| formula | case | functional | shortest bond from adsorbate Si to surface Rh [Å] |
|---|---|---|---|
| SiI4(ads) on clean Rh(111) | coverage 1.01 per nm², reacted: split into SiI (on Rh) and 3 × I (on Rh), 3 I-Si bonds opened | rev-vdW-DF2 | 2.29 |